Calculated properties

- bare Cu2O(111), ordered monolayer of the sulfonic acid C10H5F17O3S (R-SO3H → RSO3* + H*, R = 1H,1H,2H,2H-perfluorodecyl, H* on a surface anion), 2.15 molecules per nm², 2 per cell: rev-vdW-DF2 (remark: this kind of calculation missed its lab check; such tilts were far too large; a non-stoichiometric surface may be more stable; includes a rearrangement of the surface) mean tilt of the tails from the surface normal 59 degrees
- clean Co(0001) single-crystal surface, ordered monolayer of the amine C6H7N (R-NH2 → RNH2*, R = phenyl), surface density 4.76 molecules per nm², 2 in each cell: rev-vdW-DF2 (remark: this kind of calculation missed its lab check; such tilts were far too large) mean tilt of the tails from the surface normal 29 degrees